First-principles data

* Cs4Co2SeS3F2 [Cm]: r2SCAN E_mix (ref. Cs2CoS2F and Cs2CoSe2F, both P-3m1) 3.574 meV/atom